Calculated properties

Within HSE06, LiInSn$_2$O$_6$ [Pmm2] is found to have a computed min. direct gap of 2.521 eV.